DFT results

r2SCAN+U run on Mn3 O6 Ti1 in P1 finished: V/N = 10.9 Å³ per atom
r2SCAN run on P3 Ru6 Si1 in P21/m finished: Ru 4d contribution to N(EF) in states per eV per Ru atom = 0.90, Si 3p contribution to N(EF) in states per eV per Si atom = 0.16, P 3p contribution to N(EF) in states per eV per P atom = 0.11